Crystal	Space group	Case	Method	Calculated smallest direct gap [eV]
SrRhO6I	P312	-	HISS+SOC	4.904
RbCuO2 (100)	No. 15	15.9 Å thick film	HSEsol	2.263
Cu2SnCl6	No. 146	-	r²SCAN+D3(BJ)	1.016
KInSbH	No. 160	-	HISS	1.747